Q: What does PBE give for KLaPdO₃ (space group C2/m) (biaxially strained by -1.6% in the (010) plane)?
A: The largest Pd–ligand distance in the first coordination shell is 2.066 Å and the out-of-plane strain normal to (010) is 0.679 %.

Q: What does PBEsol give for a two-dimensional crystal of ordered AlSe₀.₅S₀.₅?
A: The theoretical direct band gap is 2.615 eV.

Q: What does PET-OMat-S (machine-learned potential) give for TaNb5N6 (space group Pmm2) (+0.5% biaxial strain in the (100) plane)?
A: The V/N is 11.2 A^3/atom.

Q: What does revPBE+D3(BJ) give for PbSnPSb (space group R3m)?
A: The lowest q = 0 optical phonon frequency ν_opt (minus sign if imaginary) is 27.11 cm^-1.